Simulation summary

compound & system & theory & remark & result \\
\hline
hydroxylated monoclinic HfO2(-111), with 2.3 terminal OH and 2.3 bridging OH per nm², then modified (OH replaced by Cl: 3.1 per nm²) & recoil ejection of HfCl2 from the surface, kick along the outward normal to the group HfCl2 as a whole with ligands that it shared with its neighbours, which has 5 Hf-O and 3 Cl-Hf bonds to the surface and whose Hf lies 1.83 Å below the highest atom, 1.31 nm² cell at 0 K, one trajectory after a recoil of 18.42 eV & r2SCAN molecular dynamics & - & rise in potential energy 152.8 fs into the simulation 12.25 eV; rise in potential energy 203.8 fs into the simulation 13.02 eV; rise in potential energy 268.3 fs into the simulation 12.87 eV \\
rearranged form of amorphous Al2O3 with F, then modified (O replaced by 2 F: 1.8 per nm²) & recoil ejection of AlF from the surface, kick along the outward normal to the group AlF as a whole, which has 1 Al-O and 3 Al-F bonds to the surface and whose Al lies 1.46 Å below the highest atom, 1.11 nm² cell at 0 K, one trajectory after a recoil of 13.15 eV & r2SCAN molecular dynamics & a learned potential made the glass & rise in potential energy 7.32 fs into the simulation 1.69 eV; rise in potential energy 15.04 fs into the simulation 4.29 eV; rise in potential energy 23.94 fs into the simulation 6.61 eV; rise in potential energy 38.11 fs into the simulation 8.35 eV; rise in potential energy 55.69 fs into the simulation 9.27 eV; rise in potential energy 76.81 fs into the simulation 9.67 eV \\
(110)-oriented Si slab with each top Si atom singly terminated by H & recoil ejection of H from the surface, kick 25° from the outward normal at a random open azimuth to the H atom, which has 1 H-Si bond to the surface and is outermost, 1.25 nm² cell at 0 K, one trajectory after a recoil of 3.763 eV & r2SCAN molecular dynamics & - & rise in potential energy 2.47 fs into the simulation 1.08 eV; rise in potential energy 5.16 fs into the simulation 2.30 eV; rise in potential energy 10.52 fs into the simulation 3.10 eV; rise in potential energy 21.75 fs into the simulation 3.44 eV; rise in potential energy 46.34 fs into the simulation 3.52 eV \\
Si0.5Ge0.5(100)-(2×1), with one H on each dimer atom, then modified (added HF: 4.9 per nm²) & recoil ejection of GeH2SiF3 from the surface, kick along the outward normal to the group GeH2SiF3 as a whole, which has 1 Ge-Si bond to the surface and whose Ge lies 1.66 Å below the highest atom, 1.22 nm² cell at 0 K, one trajectory after a recoil of 4.507 eV & r2SCAN molecular dynamics & may be off, as the trajectory didn't conserve energy well & rise in potential energy 625.3 fs into the simulation 3.53 eV; rise in potential energy 712.3 fs into the simulation 3.32 eV; rise in potential energy 790.3 fs into the simulation 3.36 eV \\
reconstructed clean β-Si$_{3}$N$_{4}$(0001) & one impact of a neutral 50 eV Ar atom, incident along the normal, aimed at a point 0.1 Å from the middle of the widest gap between the top atoms, on a line that passes 0.24 Å from N 1.7 Å below the top and 1.54 Å from Si 1.9 Å below the top, slab at 0 K, depths below the host's highest atom, negative above it & r2SCAN molecular dynamics & one trajectory, not a mean & rise in potential energy 0.8 fs into the simulation -0.02 eV; rise in potential energy 5 fs into the simulation 0.29 eV; rise in potential energy 9.2 fs into the simulation 2.67 eV; rise in potential energy 13.7 fs into the simulation 12.54 eV; rise in potential energy 19.3 fs into the simulation 19.20 eV; rise in potential energy 27.8 fs into the simulation 21.68 eV \\